DFT results

compound	case	theory	remark	result
neutral Si–N hydrolysis of Si(NHSiH3)(NH2)2-NH2 (Si3N4 cluster model) in water	3 further explicit waters, in pure water, associative path	r2SCAN-D4/SMD//B3LYP-D4	this method missed its lab check	G(INT2, adduct) − G(separated reactants) at 25 °C -14.8 kJ/mol; G(TS2) − G(separated reactants) for the Si–N bond-breaking step at 25 °C -6.4 kJ/mol
H3O⁺-promoted hydrolysis of the Si–O bond in the Ga silicate model cluster Si(OH)3-OGa(OH)2(H2O) in water	3 further explicit waters, etchant at 1 mol/L, associative path	LC-ωPBE-D3(BJ)/SMD//B3LYP-D4	this method missed its lab check; includes the metal's uptake of water; the metal may hold too few waters; forms with a further bridge, which can be much lower, were left out	G(INT2, adduct) − G(separated reactants) at 25 °C 30.0 kJ/mol; relative Gibbs energy of the post-reaction complex (25 °C, separated reactants as zero) 8.0 kJ/mol
HF attack on a GaCl2(H2O)-SbH2 cluster representing GaSb with Ga–Sb bond rupture in aqueous medium	3 further explicit waters, etchant at 1 mol/L, a path on which the metal first binds the new group	r2SCAN-D4/SMD//B3LYP-D4	this method missed its lab check; includes the metal's uptake of water; the metal may hold too few waters	Gibbs free energy of the second intermediate (bond intact, new non-water ligand on the metal) relative to the separated reactants at 25 °C 30.0 kJ/mol